compound & symmetry & system & theory & remark & net magnetic moment μ [μ_B/atom] \\
\hline
NbCrN & P4/nmm, tetragonal & (100) facet, 7.5 Å film & r²SCAN & doubtful & 0.3 \\